We ran r2SCAN+rVV10 shifted to the HSE06 gap on Li2Ca2BiSb [P-6m2] and found that its static refractive index n(0) is 3.10, its ε∞ is 9.63, its optical constant n at 589 nm is 3.83, its static electronic birefringence is 0.238, its Δn(589 nm) is 0.252 and its photon energy at which the direct absorption coefficient reaches 1 μm⁻¹ is 1.59 eV.
When Rb2AgInAs2 [Ibam] is calculated with r2SCAN+rVV10 shifted to the HSE06 gap, the refractive index na at 589 nm is 3.86, the refractive index nb at 589 nm is 3.19 and the refractive index nc at 589 nm is 3.72.
We ran DFT (r2SCAN) on Ni5AlP [P4/mmm] and found that its unscreened Drude plasma energy is 2.98 eV, its lowest unscreened intraband plasma energy over electric-field directions is 2.79 eV, its lowest volume plasmon energy Ep is 20.26 eV, its plasmonic quality factor −ε1/ε2 at 633 nm is 0.45, its fraction of incident sunlight absorbed by an opaque specimen is 37 % and its VLT (10 nm film) is 22 %.
We ran r2SCAN+U on SrCa7Mn6Ti2O20 [P1] and found that its Fermi-level DOS projected onto Sr 4d orbitals (per eV per Sr atom) is 0.004, its Fermi-level DOS projected onto Ca 3d orbitals (per eV per Ca atom) is 0.003, its Fermi-level DOS projected onto Mn 3d orbitals (per eV per Mn atom) is 0.13, its Fermi-level DOS projected onto Ti 3d orbitals (per eV per Ti atom) is 0.003 and its Fermi-level DOS projected onto O 2p orbitals (per eV per O atom) is 0.027.
When Cu2NiAsO6 [C2/c] is calculated with r2SCAN+U, the modulus of rigidity is 64.9 GPa, the Young's modulus E is 168 GPa, the Poisson ratio (ν) is 0.30, the crystallographic density Dx is 5.97 g cm⁻³, the bulk modulus under hydrostatic loading is 129 GPa and the universal anisotropy index A^U is 1.5.
When Mg2NbNi3Sb3 [Cc] is calculated with DFT (r2SCAN), the me* is 1.10 mₑ.
When Cs2Gd4Cu4S9 [C2/m] is calculated with DFT (r2SCAN), the computed smallest direct gap is 1.03 eV.
We ran DFT (r2SCAN) on CaAgAu3 [Cmcm] and found that its CIE 1976 lightness is 82, its a* is 2, its b* value is 6 and its metric chroma C*ab is 7.